DFT results

AlVLi2O4 (100) (Pmmn, No. 59), 6.1 Å film by DFT-PBEsol -> ionisation energy 2.60 eV